DFT results

Within B3LYP-D4/C-PCM, GeF3-NH2(aq) (before any attack on the bond shown by the dash) is found to have a length of the Ge–N bond to the leaving group of 1.785 angstrom.